Calculated properties

In$_4$Al$_2$N$_5$As (Cm), neutral N monovacancy (next to 1 Al), 36 atoms/cell by optB88-vdW -> N(E) within ~0.4 eV of E$_F$ 0.143 states/eV per atom